DFT results

According to PBEsol, Cu2GeTe3 [Imm2] (+2% biaxial strain in the (100) plane) has a longest Ge bond length in the first coordination shell of 2.714 angstrom and a strain perpendicular to the (100) plane of -1.890 %. According to PBE, Ge4S3Se5 [C2] (+2% biaxial strain in the (001) plane) has a longest Ge bond length in the first coordination shell of 2.405 angstrom and a strain perpendicular to the (001) plane of -0.482 %. According to PBEsol, orthorhombic Ge₂TiZr [Pmmn, no. 59] (external pressure of 6 GPa) has a longest Ge bond length in the first coordination shell of 2.855 angstrom and a (V − V_0)/V_0 of -4.410 %. According to r²SCAN, orthorhombic Ge₂NiPt [Pmn2₁, no. 31] ((001) biaxial strain, ε = +1%) has a longest Ge bond length in the first coordination shell of 2.597 angstrom and a strain perpendicular to the (001) plane of -1.160 %. At the r²SCAN level, orthorhombic hafnium digermanide [Cmcm, no. 63] ((001) biaxial strain, ε = -0.5%) shows a longest Ge bond length in the first coordination shell of 2.855 angstrom and a strain perpendicular to the (001) plane of 0.294 %. At the r²SCAN level, monoclinic GeSb₇Zr₄ [Pm, no. 6] ((001) biaxial strain, ε = +0.8%) shows a longest Ge bond length in the first coordination shell of 3.097 angstrom and a strain perpendicular to the (001) plane of -0.447 %. At the PBE level, orthorhombic NiGe [Pnma] shows a longest Ge bond length in the first coordination shell of 2.523 angstrom. At the PBEsol level, monoclinic GeO₄Si [P2₁/c, no. 14] (+1% axial strain in the [010] direction) shows a longest Ge bond length in the first coordination shell of 1.902 angstrom and a mean strain normal to the load axis of -0.302 %. According to PBE, monoclinic GeSi₃Ti₃Zr [Pm, no. 6] ((001) biaxial strain, ε = -2.25%) has a longest Ge bond length in the first coordination shell of 2.825 angstrom and a strain perpendicular to the (001) plane of 2.123 %. According to PBE, monoclinic Ge₃Pd₃PtSi [Pm, no. 6] ((001) biaxial strain, ε = +1%) has a longest Ge bond length in the first coordination shell of 3.024 angstrom and a strain perpendicular to the (001) plane of -1.056 %. At the PBEsol level, monoclinic GeO₈Sn₃ [C2/m, no. 12] ((001) biaxial strain, ε = +3%) shows a longest Ge bond length in the first coordination shell of 1.957 angstrom and a strain perpendicular to the (001) plane of -3.656 %. According to PBE, orthorhombic C₄Ge₂HfSi₅ [Pmm2, no. 25] ((100) biaxial strain, ε = -1.6%) has a longest Ge bond length in the first coordination shell of 2.385 angstrom and a strain perpendicular to the (100) plane of 1.181 %.